GaIn2B5N8 [Pm] / r2SCAN meta-GGA (remark: doubtful) / relative permittivity εr (electronic contribution, averaged over directions): 5.639 / directionally averaged long-wavelength refractive index: 2.375
MgGeNP [P3m1] / DFT (PBEsol) / relative permittivity εr (electronic contribution, averaged over directions): 8.059 / directionally averaged long-wavelength refractive index: 2.839
ordered Li2Se0.75S0.25 [Pm-3m] / DFT (PBE) / relative permittivity εr (electronic contribution, averaged over directions): 4.204 / directionally averaged long-wavelength refractive index: 2.050 / optical anisotropy Δn (ne − no): 0.000
ordered Al0.75Ga0.25N [Pm-3m] / DFT (PBEsol) / relative permittivity εr (electronic contribution, averaged over directions): 5.788 / directionally averaged long-wavelength refractive index: 2.406 / optical anisotropy Δn (ne − no): 0.000
In3Al3SbP2As3 [P31m] / DFT (PBEsol) (remark: doubtful) / relative permittivity εr (electronic contribution, averaged over directions): 11.40 / directionally averaged long-wavelength refractive index: 3.376
LuYO3 [Cm] / DFT (PBEsol) / relative permittivity εr (electronic contribution, averaged over directions): 4.492 / directionally averaged long-wavelength refractive index: 2.119
CaReH9 [P63/mmc] / DFT (PBE) / relative permittivity εr (electronic contribution, averaged over directions): 4.319
cubic perovskite BaTiO3 / DFT (PBE) / relative permittivity εr (electronic contribution, averaged over directions): 6.783 / directionally averaged long-wavelength refractive index: 2.604 / optical anisotropy Δn (ne − no): 0.000 [lab value: refractive index 2.42 (cubic, paraelectric phase at the Curie point); BaTiO3 (P4mm): electronic permittivity 5.76 (square of refractive index), size of the birefringence 0.064 (single crystal, at 600 nm)]
Ge2SiN4 [R3m] / r2SCAN meta-GGA / relative permittivity εr (electronic contribution, averaged over directions): 5.828 / directionally averaged long-wavelength refractive index: 2.414
SbOBr [P4/nmm] / PBE+D3(BJ) / relative permittivity εr (electronic contribution, averaged over directions): 7.375 / directionally averaged long-wavelength refractive index: 2.716
cubic CaF2 / DFT-LDA / relative permittivity εr (electronic contribution, averaged over directions): 2.330 / directionally averaged long-wavelength refractive index: 1.526 / optical anisotropy Δn (ne − no): 0.000 [lab value: electronic permittivity 2.06, refractive index 1.434 (fluorite, visible light); CaF2 (Fm-3m): size of the birefringence 0.0025 (evaporated film, from columnar microstructure, optic axis normal to film)]
AlBN2 [P-4m2] / DFT (PBE) / relative permittivity εr (electronic contribution, averaged over directions): 4.825 / directionally averaged long-wavelength refractive index: 2.197 / optical anisotropy Δn (ne − no): 0.005
ordered BeTe0.75Se0.25 [P-43m] / PBE+D3(BJ) / relative permittivity εr (electronic contribution, averaged over directions): 7.235 / directionally averaged long-wavelength refractive index: 2.690 / optical anisotropy Δn (ne − no): 0.000
KTlCl2 [P4/mmm] / DFT (PBEsol) / relative permittivity εr (electronic contribution, averaged over directions): 3.309 / directionally averaged long-wavelength refractive index: 1.819
Al2GaF9 [P-3m1] / DFT (PBEsol) / relative permittivity εr (electronic contribution, averaged over directions): 1.982 / directionally averaged long-wavelength refractive index: 1.408 / optical anisotropy Δn (ne − no): 0.000
perovskite KMgF3 [Pm-3m] / PBE+D3(BJ) / relative permittivity εr (electronic contribution, averaged over directions): 2.069 / directionally averaged long-wavelength refractive index: 1.438 / optical anisotropy Δn (ne − no): 0.000 [lab value: electronic permittivity 2.04 (cubic perovskite), refractive index 1.404 (at 632.8 nm)]
Na2LiN3O6 [Imm2] / DFT (PBE) / relative permittivity εr (electronic contribution, averaged over directions): 2.323 / directionally averaged long-wavelength refractive index: 1.524
Mg3TeO6 [R-3] / DFT (PBEsol) / relative permittivity εr (electronic contribution, averaged over directions): 3.339 / directionally averaged long-wavelength refractive index: 1.827 / optical anisotropy Δn (ne − no): -0.019
ordered Si0.75Ge0.25C [P-43m] / DFT (PBEsol) / relative permittivity εr (electronic contribution, averaged over directions): 7.385 / directionally averaged long-wavelength refractive index: 2.717 / optical anisotropy Δn (ne − no): 0.000
ordered Si1.5Ge1.5N4 [C2] / DFT (PBEsol) / relative permittivity εr (electronic contribution, averaged over directions): 5.235 / directionally averaged long-wavelength refractive index: 2.288
ordered Mg0.25Cd0.5Hg0.25Te [Cm] / RPBE (remark: doubtful) / relative permittivity εr (electronic contribution, averaged over directions): 8.395 / directionally averaged long-wavelength refractive index: 2.897
vacancy-ordered double perovskite Rb2HfCl6 [Fm-3m] / DFT-LDA / relative permittivity εr (electronic contribution, averaged over directions): 2.816 / directionally averaged long-wavelength refractive index: 1.678 / optical anisotropy Δn (ne − no): 0.000
ordered Hf0.75Ti0.25O2 [I-42m] / DFT (PBEsol) / relative permittivity εr (electronic contribution, averaged over directions): 5.468 / directionally averaged long-wavelength refractive index: 2.338 / optical anisotropy Δn (ne − no): -0.132
ordered Sn0.75Ge0.25F2 [C2] / DFT (PBE) / relative permittivity εr (electronic contribution, averaged over directions): 3.101 / directionally averaged long-wavelength refractive index: 1.761